DFT results

With r2SCAN+rVV10, we obtain for C₁₇H₁₈O₃ in #9 a formation energy from the elements of -0.16 eV atom⁻¹.
Calculations on La₄AgN₂ in #63 with DFT-r2SCAN yield a formation energy from the elements of -0.88 eV atom⁻¹.